1. isolated system of one neutral beryllium atom and one neutral yttrium atom, lowest-lying state found, measured from the free-atom dissociation limit: scalar-relativistic MP2 (remark: not checked against measurements) interaction potential at an internuclear distance of 0.1 Å 10731.6 eV, interaction potential at an internuclear distance of 0.125 Å 7411.7 eV, interaction potential at an internuclear distance of 0.15 Å 5354.9 eV, interaction potential at an internuclear distance of 0.2 Å 3101.1 eV, interaction potential at an internuclear distance of 0.25 Å 2003.2 eV, interaction potential at an internuclear distance of 0.3 Å 1385.6 eV
2. isolated system of one neutral boron atom and one neutral arsenic atom, lowest-lying state found, measured from the free-atom dissociation limit: scalar-relativistic Hartree-Fock (remark: not checked against measurements) interaction potential at an internuclear distance of 0.8 Å 76.76 eV, interaction potential at an internuclear distance of 0.9 Å 49.84 eV, interaction potential at an internuclear distance of 1 Å 32.45 eV, interaction potential at an internuclear distance of 1.1 Å 20.67 eV, interaction potential at an internuclear distance of 1.2 Å 12.66 eV, interaction potential at an internuclear distance of 1.3 Å 7.377 eV
3. isolated system of one neutral potassium atom and one neutral tellurium atom, lowest-lying state found, measured from the free-atom dissociation limit: scalar-relativistic Hartree-Fock (remark: not checked against measurements) interaction potential at an internuclear distance of 1.2 Å 88.88 eV, interaction potential at an internuclear distance of 1.3 Å 61.60 eV, interaction potential at an internuclear distance of 1.4 Å 42.91 eV, interaction potential at an internuclear distance of 1.5 Å 30.25 eV, interaction potential at an internuclear distance of 1.6 Å 21.68 eV, interaction potential at an internuclear distance of 1.8 Å 11.55 eV
4. isolated system of one neutral manganese atom and one neutral antimony atom, lowest-lying state found, measured from the free-atom dissociation limit: scalar-relativistic Hartree-Fock (remark: not checked against measurements) interaction potential at an internuclear distance of 1.3 Å 52.10 eV, interaction potential at an internuclear distance of 1.4 Å 35.37 eV, interaction potential at an internuclear distance of 1.5 Å 24.48 eV, interaction potential at an internuclear distance of 1.6 Å 17.24 eV, interaction potential at an internuclear distance of 1.8 Å 8.562 eV, interaction potential at an internuclear distance of 2 Å 4.026 eV
5. isolated system of one neutral carbon atom and one neutral xenon atom, lowest-lying state found, measured from the free-atom dissociation limit: scalar-relativistic Hartree-Fock (remark: not checked against measurements) interaction potential at an internuclear distance of 0.45 Å 952.0 eV, interaction potential at an internuclear distance of 0.5 Å 715.0 eV, interaction potential at an internuclear distance of 0.6 Å 417.2 eV, interaction potential at an internuclear distance of 0.7 Å 256.6 eV, interaction potential at an internuclear distance of 0.8 Å 167.0 eV, interaction potential at an internuclear distance of 0.9 Å 112.3 eV
6. an isolated pair of neutral N and Ir atoms, lowest electronic state found, relative to the separate atoms: scalar-relativistic CCSD(T) (remark: not checked against measurements; lacks spin-orbit coupling, which matters here) interaction potential at an internuclear distance of 1.4 Å -3.683 eV, interaction potential at an internuclear distance of 1.5 Å -5.280 eV
7. isolated system of one neutral tin atom and one neutral bismuth atom, lowest-lying state found, measured from the free-atom dissociation limit: scalar-relativistic LDA (remark: not checked against measurements; lacks spin-orbit coupling, which matters here) interaction potential at an internuclear distance of 2 Å 1.494 eV, interaction potential at an internuclear distance of 2.2 Å -1.714 eV, interaction potential at an internuclear distance of 2.4 Å -2.896 eV
8. isolated system of one neutral lithium atom and one neutral magnesium atom, lowest-lying state found, measured from the free-atom dissociation limit: scalar-relativistic PBE0 (remark: not checked against measurements) interaction potential at an internuclear distance of 0.6 Å 85.60 eV, interaction potential at an internuclear distance of 0.7 Å 52.60 eV, interaction potential at an internuclear distance of 0.8 Å 33.58 eV, interaction potential at an internuclear distance of 0.9 Å 22.45 eV, interaction potential at an internuclear distance of 1 Å 15.77 eV, interaction potential at an internuclear distance of 1.1 Å 11.60 eV
9. isolated system of one neutral neon atom and one neutral nickel atom, lowest-lying state found, measured from the free-atom dissociation limit: scalar-relativistic Hartree-Fock (remark: not checked against measurements) interaction potential at an internuclear distance of 0.15 Å 9543.7 eV, interaction potential at an internuclear distance of 0.2 Å 5416.9 eV, interaction potential at an internuclear distance of 0.25 Å 3402.3 eV, interaction potential at an internuclear distance of 0.3 Å 2301.8 eV, interaction potential at an internuclear distance of 0.35 Å 1554.7 eV, interaction potential at an internuclear distance of 0.4 Å 1063.4 eV
10. isolated system of one neutral xenon atom and one neutral mercury atom, lowest-lying state found, measured from the free-atom dissociation limit: scalar-relativistic CCSD(T) (remark: not checked against measurements) interaction potential at an internuclear distance of 0.45 Å 6409.8 eV, interaction potential at an internuclear distance of 0.5 Å 4660.4 eV, interaction potential at an internuclear distance of 0.6 Å 2625.2 eV, interaction potential at an internuclear distance of 0.7 Å 1530.4 eV, interaction potential at an internuclear distance of 0.8 Å 934.8 eV, interaction potential at an internuclear distance of 1 Å 376.7 eV
11. an isolated pair of neutral Ag and Os atoms, lowest electronic state found, relative to the separate atoms: scalar-relativistic Hartree-Fock (remark: not checked against measurements) interaction potential at an internuclear distance of 0.9 Å 426.3 eV, interaction potential at an internuclear distance of 1 Å 261.7 eV
12. isolated system of one neutral lithium atom and one neutral vanadium atom, lowest-lying state found, measured from the free-atom dissociation limit: scalar-relativistic ωB97M-V (remark: not checked against measurements) interaction potential at an internuclear distance of 0.07 Å 8782.7 eV, interaction potential at an internuclear distance of 0.1 Å 5199.3 eV, interaction potential at an internuclear distance of 0.125 Å 3667.2 eV, interaction potential at an internuclear distance of 0.15 Å 2722.2 eV, interaction potential at an internuclear distance of 0.2 Å 1639.3 eV, interaction potential at an internuclear distance of 0.25 Å 1047.8 eV
13. isolated system of one neutral palladium atom and one neutral xenon atom, lowest-lying state found, measured from the free-atom dissociation limit: scalar-relativistic ωB97M-V (remark: not checked against measurements) interaction potential at an internuclear distance of 1.4 Å 47.32 eV, interaction potential at an internuclear distance of 1.5 Å 30.58 eV, interaction potential at an internuclear distance of 1.6 Å 19.65 eV, interaction potential at an internuclear distance of 1.8 Å 7.707 eV, interaction potential at an internuclear distance of 2 Å 2.584 eV, interaction potential at an internuclear distance of 2.2 Å 0.525 eV
14. an isolated pair of neutral Fe and La atoms, lowest electronic state found, relative to the separate atoms: scalar-relativistic MP2 (remark: not checked against measurements; less sure, as one determinant describes the pair poorly) interaction potential at an internuclear distance of 2 Å -1.180 eV
15. isolated system of one neutral ruthenium atom and one neutral osmium atom, lowest-lying state found, measured from the free-atom dissociation limit: scalar-relativistic r²SCAN (remark: not checked against measurements) interaction potential at an internuclear distance of 0.9 Å 391.1 eV, interaction potential at an internuclear distance of 1 Å 232.3 eV
16. isolated system of one neutral carbon atom and one neutral tungsten atom, lowest-lying state found, measured from the free-atom dissociation limit: scalar-relativistic r²SCAN (remark: not checked against measurements) interaction potential at an internuclear distance of 0.5 Å 674.2 eV, interaction potential at an internuclear distance of 0.6 Å 374.6 eV, interaction potential at an internuclear distance of 0.7 Å 213.5 eV
17. isolated system of one neutral ruthenium atom and one neutral tungsten atom, lowest-lying state found, measured from the free-atom dissociation limit: scalar-relativistic PBE0 (remark: not checked against measurements; lacks spin-orbit coupling, which matters here) interaction potential at an internuclear distance of 1.1 Å 130.5 eV, interaction potential at an internuclear distance of 1.2 Å 76.87 eV, interaction potential at an internuclear distance of 1.3 Å 43.86 eV, interaction potential at an internuclear distance of 1.4 Å 23.71 eV, interaction potential at an internuclear distance of 1.5 Å 11.58 eV, interaction potential at an internuclear distance of 1.6 Å 4.445 eV
18. an isolated pair of neutral Zr and I atoms, lowest electronic state found, relative to the separate atoms: scalar-relativistic MP2 (remark: not checked against measurements) interaction potential at an internuclear distance of 0.8 Å 622.2 eV, interaction potential at an internuclear distance of 0.9 Å 395.3 eV, interaction potential at an internuclear distance of 1 Å 262.4 eV, interaction potential at an internuclear distance of 1.1 Å 178.4 eV, interaction potential at an internuclear distance of 1.2 Å 122.4 eV, interaction potential at an internuclear distance of 1.4 Å 57.93 eV
19. isolated system of one neutral bromine atom and one neutral iodine atom, lowest-lying state found, measured from the free-atom dissociation limit: scalar-relativistic CCSD(T) (remark: not checked against measurements) interaction potential at an internuclear distance of 2.2 Å -1.268 eV, interaction potential at an internuclear distance of 2.4 Å -1.985 eV
20. an isolated pair of neutral Ga and Kr atoms, lowest electronic state found, relative to the separate atoms: scalar-relativistic ωB97M-V (remark: not checked against measurements) interaction potential at an internuclear distance of 2 Å 3.397 eV, interaction potential at an internuclear distance of 2.2 Å 1.763 eV, interaction potential at an internuclear distance of 2.4 Å 0.903 eV, interaction potential at an internuclear distance of 2.6 Å 0.442 eV, interaction potential at an internuclear distance of 2.8 Å 0.197 eV, interaction potential at an internuclear distance of 3 Å 0.069 eV
21. isolated system of one neutral helium atom and one neutral iodine atom, lowest-lying state found, measured from the free-atom dissociation limit: scalar-relativistic MP2 (remark: not checked against measurements) interaction potential at an internuclear distance of 1.4 Å 6.445 eV, interaction potential at an internuclear distance of 1.5 Å 4.675 eV, interaction potential at an internuclear distance of 1.6 Å 3.403 eV, interaction potential at an internuclear distance of 1.8 Å 1.805 eV, interaction potential at an internuclear distance of 2 Å 0.946 eV, interaction potential at an internuclear distance of 2.2 Å 0.484 eV
22. free pair of neutral selenium atoms, lowest-lying state found, measured from the free-atom dissociation limit: scalar-relativistic LDA (remark: not checked against measurements) interaction potential at an internuclear distance of 0.6 Å 1042.7 eV, interaction potential at an internuclear distance of 0.7 Å 575.6 eV, interaction potential at an internuclear distance of 0.8 Å 333.7 eV, interaction potential at an internuclear distance of 0.9 Å 204.4 eV, interaction potential at an internuclear distance of 1 Å 129.9 eV, interaction potential at an internuclear distance of 1.1 Å 83.65 eV
23. isolated system of one neutral chromium atom and one neutral cesium atom, lowest-lying state found, measured from the free-atom dissociation limit: scalar-relativistic MP2 (remark: not checked against measurements) interaction potential at an internuclear distance of 1 Å 171.0 eV, interaction potential at an internuclear distance of 1.1 Å 112.0 eV, interaction potential at an internuclear distance of 1.2 Å 75.43 eV, interaction potential at an internuclear distance of 1.3 Å 50.53 eV, interaction potential at an internuclear distance of 1.4 Å 33.60 eV, interaction potential at an internuclear distance of 1.6 Å 16.09 eV
24. an isolated pair of neutral B and V atoms, lowest electronic state found, relative to the separate atoms: scalar-relativistic Hartree-Fock (remark: not checked against measurements) interaction potential at an internuclear distance of 0.35 Å 738.1 eV, interaction potential at an internuclear distance of 0.4 Å 530.0 eV, interaction potential at an internuclear distance of 0.45 Å 393.9 eV, interaction potential at an internuclear distance of 0.5 Å 299.2 eV, interaction potential at an internuclear distance of 0.6 Å 174.1 eV, interaction potential at an internuclear distance of 0.7 Å 99.65 eV
25. isolated system of one neutral manganese atom and one neutral hafnium atom, lowest-lying state found, measured from the free-atom dissociation limit: scalar-relativistic Hartree-Fock (remark: not checked against measurements; lacks spin-orbit coupling, which matters here) interaction potential at an internuclear distance of 1.6 Å 11.66 eV, interaction potential at an internuclear distance of 1.8 Å 6.514 eV, interaction potential at an internuclear distance of 2 Å 3.752 eV
26. an isolated pair of neutral Mn and Ba atoms, lowest electronic state found, relative to the separate atoms: scalar-relativistic PBE0 (remark: not checked against measurements) interaction potential at an internuclear distance of 2.2 Å 1.125 eV, interaction potential at an internuclear distance of 2.4 Å 0.604 eV, interaction potential at an internuclear distance of 2.6 Å 0.319 eV
27. isolated system of one neutral selenium atom and one neutral antimony atom, lowest-lying state found, measured from the free-atom dissociation limit: scalar-relativistic r²SCAN (remark: not checked against measurements) interaction potential at an internuclear distance of 2.2 Å -2.999 eV
28. isolated system of one neutral zinc atom and one neutral lutetium atom, lowest-lying state found, measured from the free-atom dissociation limit: scalar-relativistic r²SCAN (remark: not checked against measurements) interaction potential at an internuclear distance of 0.35 Å 7566.9 eV, interaction potential at an internuclear distance of 0.4 Å 5082.8 eV, interaction potential at an internuclear distance of 0.45 Å 3539.0 eV, interaction potential at an internuclear distance of 0.5 Å 2533.5 eV, interaction potential at an internuclear distance of 0.6 Å 1357.8 eV, interaction potential at an internuclear distance of 0.7 Å 738.7 eV
29. isolated system of one neutral cobalt atom and one neutral zinc atom, lowest-lying state found, measured from the free-atom dissociation limit: scalar-relativistic Hartree-Fock (remark: not checked against measurements) interaction potential at an internuclear distance of 2 Å 3.001 eV, interaction potential at an internuclear distance of 2.2 Å 1.738 eV
30. isolated system of one neutral fluorine atom and one neutral bromine atom, lowest-lying state found, measured from the free-atom dissociation limit: scalar-relativistic LDA (remark: not checked against measurements) interaction potential at an internuclear distance of 1 Å 38.71 eV, interaction potential at an internuclear distance of 1.1 Å 20.04 eV, interaction potential at an internuclear distance of 1.2 Å 9.188 eV, interaction potential at an internuclear distance of 1.3 Å 2.903 eV, interaction potential at an internuclear distance of 1.4 Å -0.683 eV, interaction potential at an internuclear distance of 1.5 Å -2.652 eV
31. isolated system of one neutral aluminum atom and one neutral chromium atom, lowest-lying state found, measured from the free-atom dissociation limit: scalar-relativistic CCSD(T) (remark: not checked against measurements; less sure, as one determinant describes the pair poorly) interaction potential at an internuclear distance of 0.9 Å 104.0 eV, interaction potential at an internuclear distance of 1.2 Å 26.52 eV, interaction potential at an internuclear distance of 1.3 Å 17.67 eV, interaction potential at an internuclear distance of 1.4 Å 11.87 eV
32. an isolated pair of neutral Cu and Hf atoms, lowest electronic state found, relative to the separate atoms: scalar-relativistic LDA (remark: not checked against measurements) interaction potential at an internuclear distance of 0.35 Å 7421.8 eV, interaction potential at an internuclear distance of 0.4 Å 4986.8 eV, interaction potential at an internuclear distance of 0.45 Å 3467.3 eV, interaction potential at an internuclear distance of 0.5 Å 2479.1 eV, interaction potential at an internuclear distance of 0.6 Å 1324.0 eV, interaction potential at an internuclear distance of 0.7 Å 716.1 eV